crystal, space group, case, functional, remark, result
alpha-quartz silicon dioxide, P3₂21, "complex formed by Hf substituting for Si and a H interstitial defect (Hf_Si–Hᵢ), charge -1, C1 symmetry, local vibrational mode: the 3rd highest of 4, in a phonon gap", PBEsol at r²SCAN's lattice, "its lab check passed, but had no case like this", "harmonic mode frequency ω (72-site supercell, Brillouin zone sampled at one point) 947 1/cm"
H/Si(001)-(2×1) (fully covered apart from the reacting sites), -, "band of the rock of SiH2 bonded to Cl and Ge (one mode per cell) at the reacting site after the step SiH2Cl2(g) → SiH2Cl* + Cl* (at the two atoms of one dimer (bare Si and bare Ge)), cell area 2.4 nm²", PBEsol, the product may have lower forms, harmonic wavenumber 442 1/cm
β-Si₃N₄(0001) surface terminated with 6.0 NH₂ and 6.0 NH per nm², -, "band of the Si-N stretch of NH2 bonded to Hf and Si (mixed with the motion of the slab's own bonds; one mode per cell) at the reacting site after the step N-H* + Hf(NEtMe)4 → N-Hf(NEtMe)3* + HNEtMe, cell area 1.5 nm²", PBEsol, such values missed their lab check in r2SCAN+rVV10; the product may have lower forms, harmonic wavenumber 779 1/cm
4H-SiC, P63mc, "C on Si's site, 4H polytype, charge 0, C3v symmetry, local vibrational mode: the 2nd highest of 3, 2-fold degenerate, in a phonon gap", HSE06 at r²SCAN's lattice, "its lab check passed, but had no case like this", harmonic wavenumber 725 1/cm